Calculated properties

Compound & Space group & Theory & Result \\
\hline
ordered Sc$_2$Cd$_{0.5}$Zn$_{0.5}$Cu & R$\bar{3}$m & DFT (r2SCAN) & elastic constant C33 160.1 GPa; elastic constant C44 35.60 GPa; Poisson's ratio (Hill average) 0.294; longitudinal speed of sound in a polycrystal 5.082 km/s; transverse speed of sound in a polycrystal 2.745 km/s; elastic Debye temperature 344.4 K \\
Eu$_2$Au$_4$AgSn$_3$ & P$\bar{4}$m2 & hybrid DFT (HSE06) & computed band gap 0.00 eV \\
Cu$_3$AgAl$_4$O$_8$ & R$\bar{3}$m & DFT (PBEsol) & volume 10.2 Å³/atom \\
ordered Hf$_{0.5}$Zr$_{0.5}$O$_2$ & P2$_1$/c & DFT (r2SCAN) & energy relative to the I41/amd structure -20.38 meV/atom \\